formula, symmetry, case, functional, remark, result
GeH2(SiH3)-SiH3 cluster model of SiGe at the first transition state of germanium–silicon bond scission by OH⁻ in water, -, "1 further explicit water, etchant at 1 mol/L, direct path with no adduct; at this point: Ge-O forms and Ge-Si breaks", B3LYP-D4/C-PCM, -, germanium–silicon separation along the bond to the leaving group 2.905 Å; imag. freq. (abs. value) 81 cm⁻¹; d(Ge–O) of the forming bond 1.968 Å; angle between the forming bond and the leaving-group bond 174 degrees
gas-phase dissociation Nb(O)Et3 → Nb(O)Et2 + C2H5, -, -, PBE0-D3(BJ)//ωB97X-D3(BJ), not checked against measurements, energy required to break the bond at T = 0 K 2.59 eV
a shorted capacitor of polar (Pca21) Hf0.5Zr0.5O2 (001) between Si-ended CoSi2(001) electrodes, -, "8 cation planes thick, ordered alloy, fluorite-type CoSi2 strained to fit the film, abrupt single-domain model, polarization counted from cubic fluorite, with 1/2 O added for each outermost cation at its top interface, polarized toward the top interface", TASK on r2SCAN+rVV10 geometries, not checked against measurements; the electrode is strained by up to 5.1%, out-of-plane electric field Ez inside the film (negative if antiparallel to P) -2.6 MV/cm
protonolysis reaction Nb(OH)3Cl2(g) + H2O(g) → Nb(OH)4Cl(g) + HCl(g), -, -, ωB97X-D3(BJ), -, "reaction entropy ΔSr (298 K, 1 bar) -9.7 J/(mol K); ZPE contribution to the enthalpy of reaction -7.3 kJ/mol"
V_O in amorphous In-Sn-Zn-O (In:Sn:Zn = 1:1:1 at. ratio), -, mean over sites, DD-PBE0, a learned potential made the glass; not checked against measurements; only 9 of 24 sites gave a value; in r2SCAN it would probably ionise first at most sites; a larger cell would probably lower r2SCAN's barrier at most sites, "lowest one-hop vacancy diffusion barrier, q = 0 1.60 eV"
NH2/NH-terminated β-Si3N4(0001) with 6.0 NH2 nm⁻² and 6.0 NH nm⁻², -, "Co atom (in C2CoNO3; bonded to N and 2 C, and to N of the surface) of the adsorbed product of the step Co(CO)3(NO) → Co(CO)2(NO)* + CO, coverage 0.67 per nm²", r2SCAN on r2SCAN+rVV10 geometries, the product may have lower forms, Bader charge on Co in the ground state 0.71 e
the gas-phase dissociation VHEt3⁻ → VHEt2 + C2H5⁻, -, -, ωB97M-V//ωB97X-D3(BJ), not checked against measurements, 0 K dissociation energy 3.71 eV
Pd2Si, No. 189, "B at a vacancy trap on the Si sublattice, the lowest of the inequivalent Si sites, B next to 9 Pd, including the vacancy's formation, B taken from α-rhombohedral B, removed Si referred to the pure element", r2SCAN+rVV10 on rescaled r2SCAN geometries, not checked against measurements, solution energy E_sol excluding zero-point energy 1.77 eV
"gallium zinc oxide (amorphous, 1 Ga per 1 Zn)", -, "O atom (bonded to 2 Ga and 1 Zn; 3.59 Å from the defect) at interstitial H (charge +1; as a hydroxyl; nearest metals Ga at 2.4 Å, Ga at 2.5 Å, Ga at 2.6 Å, Zn at 2.9 Å and Zn at 3.1 Å)", DFT-r2SCAN, such values missed their lab check; a learned potential made the glass; includes a lasting rearrangement of the glass, C_Q(¹⁷O) 5.17 MHz; electric-field-gradient (EFG) asymmetry η 0.46
Al(C2H5)2I on Al-terminated Al3Ta(110), -, -, detailed balance with unit sticking on rev-vdW-DF2, "this method missed its lab check on binding energies; some starts fell apart, so it may be short-lived", log10 of the rate constant for desorption in s⁻¹ at 200 °C -0.3; log10 of the rate constant for desorption in s⁻¹ at 300 °C 2.9
"indium zinc oxide (amorphous, 1 In per 2 Zn)", -, "13 O atoms (those within 4 Å of the defect) at an O vacancy (charge 0; the missing O was bonded to 2 In and 2 Zn; nearest metals In at 1.5 Å, Zn at 1.9 Å, Zn at 2.4 Å, In at 2.5 Å and Zn at 2.9 Å)", DFT-r2SCAN, not checked against measurements; a learned potential made the glass; includes a lasting rearrangement of the glass, mean initial-state chemical shift in O 1s binding energy with respect to the same sites in the defect-free host 0.11 eV
isolated O adatom on the bare RuO2(110) surface, -, -, rev-vdW-DF2, not checked against measurements, atomic adsorption energy with respect to the isolated atom (negative means binding) -4.273 eV
"gallium zinc oxide (amorphous, 1 Ga per 2 Zn)", -, "O atom (neighbours Zn at 1.97 Å (which has 4 O), Zn at 1.99 Å (4 O), Ga at 2.06 Å (5 O), Zn at 2.11 Å (5 O); 2.62 Å from the defect) at an O vacancy (charge +2; the missing O was bonded to 4 Zn; nearest metals Zn at 2.2 Å, Zn at 2.6 Å, Zn at 3.0 Å, Ga at 3.1 Å and Zn at 3.2 Å), 1 eV broadening, energy scale calibrated to ZnO's measured peak", r2SCAN with half a core hole, such values missed their lab check; a learned potential made the glass, "E_onset (O K-edge, σ = 0.25 Mb) 531.99 eV; O K-edge absorption centroid position in the 528–548 eV window 538.70 eV; O K-edge NEXAFS peak position (1st of 3) 534.3 eV; O K-edge absorption peak energy (2nd of 3 peaks) 538.4 eV; photon energy at the 3rd of 3 O K-edge absorption maxima 544.1 eV"
conversion of the ring species cyclo[CH2CH2CH2CHCH]* to cyclo[CH2CH2CHCHCH]* with release of H* onto Ir(100), -, -, optB88-vdW//rev-vdW-DF2, the same calculation in rev-vdW-DF2 missed its lab check, "ETS − EIS, with the adsorbed reactant as initial state 0.46 eV; apparent activation energy relative to the gas-phase reactant -1.33 eV"
B at the Σ3 (110) twist grain boundary in bcc W, -, "most stable interstitial site, one solute atom per 0.85 nm²", DFT-r2SCAN, this method missed its lab check, "solute segregation energy, referenced to an interstitial site in bulk W (negative values favour segregation) -1.66 eV"
AbA BcB AbA BcB AbA BcB polytype of 6-layer WS2, -, "sites lettered from the bottom, anions in capitals", optB86b-vdW, not checked against measurements; this method probably binds layers somewhat too strongly, binding energy per interface between layers 25.13 meV/Å²
4H-SiC, No. 186, "substitutional Ca impurity at the Si site, 4H polytype, charge 0, spin 1, on the quasi-cubic site of Si, about Cs symmetry, nucleus: Si with 4 C at 1.86 to 1.91 Å, 1.86 Å from the atom with the most spin, mean of 4 alike", r2SCAN on HSE06 geometries, -, ∫(ρ↑ − ρ↓) dV over the atom's Voronoi cell 0.001 electrons
amorphous In-Ga-Zn oxide (In:Ga:Zn = 2:1:3), -, "Zn atom (bonded to 4 O; to 5 O without the defect; 3.08 Å from the defect) at an O vacancy holding one H (charge -1; as H on metal; the missing O was bonded to 2 In and 2 Zn; nearest metals In at 2.2 Å, In at 2.3 Å, Zn at 2.4 Å, Ga at 2.9 Å and Zn at 3.0 Å)", DFT-r2SCAN, "such values missed their lab check; a learned potential made the glass; it may ionize in a larger cell; metals trap two of the electrons, and in HSE06 such forms are almost never as stable as charge +1", ⁶⁷Zn NMR quadrupolar coupling parameter C_Q -16.5 MHz; electric-field-gradient (EFG) asymmetry η 0.44
pristine Ta(110), -, "surface Ta atom (bonded to 10 Ta, and to Cl of the adsorbate; level with the adsorbate-free surface's top heavy atom; one of 6 alike) beside intact adsorbed HfCl4, coverage 0.81 per nm²", r2SCAN+rVV10, "partly dissociated, with a bond stretched by over 18%", shortest Ta–Ta bond 2.79 Å; longest Ta–Ta bond 3.37 Å; Ta–Cl(ads) bond length 2.69 Å
MgZnO2 (Pmc21) with Mo on 3.12% of the Mg sites (6.6×10²⁰ cm⁻³), -, "ordered alloy, periodic array of neutral dopants, at the undoped r2SCAN lattice, a competing form, site symmetry m", DFT-r2SCAN, not checked against measurements, energy relative to the lowest-energy form with site symmetry 1 0.24 eV; mean NN distance dNN of Mo 2.099 Å; minimum nearest-neighbor bond length d_min of Mo 2.045 Å; maximum Mo–ligand bond length 2.252 Å; off-site displacement of the molybdenum atom 0.31 Å; magnetic moment per impurity atom 3.54 Bohr magnetons
Nb4N3, No. 139, "substitutional Mn impurity at the N site, the lowest of the inequivalent sites, rich limits set by the pure elements or spontaneous vacancies, ignoring other compounds", optB86b-vdW on r2SCAN geometries, not checked against measurements, "solution energy of Mn under Nb-rich conditions, relative to bulk Mn 3.46 eV; solution energy of Mn under N-rich conditions, relative to bulk Mn 6.15 eV"
amorphous SiO_x network with stoichiometry x = 1.75 (represented by Si40O70), -, "reaction Si-Si + NH3 → Si-NH2 + H-Si of one molecule with one Si-Si bond, at one 2.37 Å bond picked for a low transition state, with the attacked Si bonded to 2 O and 2 Si, and the leaving Si to 3 O and 1 Si at angles of 103°, 112° and 117° to the bond", r2SCAN+rVV10, "barely checked against measurements; the glass is a bond-switching model; other bonds change too; probably about 0.2 eV too low, to judge by coupled cluster on molecules", TS energy (relative to the isolated molecule and bare glass) 2.08 eV; activation energy relative to the molecule's lowest-energy state next to the bond 2.54 eV
β-Ga2O3, C2/m, "Hg on Ga's site, charge 0, spin 1/2, on the Ga site with 6 O at a mean 2.00 Å, about C1 symmetry, nucleus: O with 3 Ga at 1.87 to 2.10 Å and 1 Hg at 2.23 Å, 2.23 Å from the atom with the most spin", PBEsol on HSE06 geometries, -, isotropic part of the ¹⁷O hyperfine tensor -28.7 MHz; anisotropic ¹⁷O hyperfine coupling constant b (A∥ = a + 2b) -21.8 MHz; ¹⁷O quadrupole coupling constant -2.28 MHz; ∫(ρ↑ − ρ↓) dV over the atom's Voronoi cell 0.135 electrons
Ni(tmeda)Cl2(ads) + AlH(CH3)2(ads) → Ni(tmeda)Cl(ads) + AlH(CH3)2Cl(ads) on Ni2Al3(10-11) with Al termination, -, tmeda: tetramethylethylenediamine, harmonic transition-state theory on r2SCAN+rVV10//rev-vdW-DF2, "the same calculation in rev-vdW-DF2 missed its lab check on barriers; a lower path, on which other bonds change too, may exist; a much lower path may exist", "log10 of the forward reaction rate per site in s⁻¹ at unit coverages and 200 °C -0.2; log10 of the forward reaction rate per site in s⁻¹ at unit coverages and 300 °C 2.1; log10 of the forward reaction rate per site in s⁻¹ at unit coverages and 400 °C 3.7; log10 of the reverse rate constant in s⁻¹ at 300 °C, per site at unit coverages -2.2"